Simulation summary

BaPbTi$_2$O$_6$ [Fm$\bar{3}$m], under 12 GPa pressure; GGA-PBEsol; theoretical lowest direct band-gap energy E$_{dir}$: 2.028 eV
ZnSeO$_4$ (zinc selenate) [F$\bar{4}$3m]; GGA-PBEsol; enthalpy of formation: -0.02 eV atom⁻¹; vs measured: ZnSeO4 (phase not stated): formation enthalpy = -674 kJ/mol
Ge9Si [I-4m2], +2.25% shear strain between [001] and [110]; PET-OMAD-S (machine-learned potential); strain-induced change in total energy: 1.826 meV per atom; shear stress: 1.145 GPa
AgCuAs2S2 [Pmn2_1]; GGA-PBE; lattice parameter a: 3.886 Å; b-axis lattice constant: 11.88 Å; length of lattice vector c: 5.692 Å; ρ$_{calc}$: 4.871 g/cm3; average nearest-neighbor distance: 2.325 Å; smallest first-neighbour distance of sulfur: 2.251 Å
MoRe$_6$Co [P$\bar{6}$m2]; MACE-MPA-0 (machine-learned potential); lowest q = 0 optical phonon frequency ν$_{opt}$ (minus sign if imaginary): 78.57 cm^-1
ordered W$_{0.5}$Mo$_{0.5}$S$_{1.5}$Se$_{0.5}$ [P3m1], -0.8% equibiaxial strain in (0001); rev-vdW-DF2; average volume per atom: 18.4 Å³/atom
ordered WGe$_{0.5}$Si$_{1.5}$ [Pm], +3% [001] uniaxial strain; GGA-PBEsol; density of states within about 0.4 eV of the Fermi energy: 0.169 states/eV per atom; strain-induced change in total energy: 15.84 meV per atom; axial stress under uniaxial loading (tensile positive): 11.86 GPa
Ge2SeTe, sheet, +1% uniaxial strain in its plane, at right angles to a shortest lattice vector; rev-vdW-DF2; electron affinity χ: 3.91 eV